DFT results

rev-vdW-DF2 run on otherwise hydrogen-covered silicon (110) face, band of the Si-H stretch of SiH bonded to three Si (one mode per cell) at the reacting site after the step GeH4(g) → GeH3* + H* (at two bonded surface atoms (bare Si and bare Si)), in-plane cell area of 1.3 nm² (remark: the product may have lower forms) finished: harmonic wavenumber = 2066 cm^-1